1. tetragonal LiBe2InTe4 (I-4, no. 82): HSE06 computed bandgap energy 2.0 eV
2. spinel CdIn2S4: r2SCAN formation energy per atom -0.8 eV atom⁻¹
3. rhombohedral LaCeO2 (R-3m, no. 166): r2SCAN net spin moment 0.0 μB per atom
4. orthorhombic ScPd5Au4 (Cmmm, no. 65): r2SCAN density 13.91 g/cm3, decomposition energy ΔEd (compound minus competing phases) 42 meV atom⁻¹, cohesion energy 4.20 eV atom⁻¹, N(EF) 0.37 per eV per atom